r2SCAN meta-GGA run on C15 Cr2Hf, neutral vacancy on the Hf sublattice (V_Hf), 24-atom simulation cell, Hf-rich chemical potentials finished: energy of formation = 5.82 eV
r2SCAN meta-GGA run on tetragonal Hf4Rh3Zn (I4/mmm), (100)-oriented surface, 11.6 Å thick film (remark: doubtful: the cells may differ in a second way, such as a distortion that only some of them made, so their differences needn't come from the stated change) finished: work function = 4.14 eV